Calculated properties

[DFT-r2SCAN] orthorhombic Mg₅Sr₂Zn₃ (Cmc2₁, no. 36): states at the Fermi level = 0.59 per eV per atom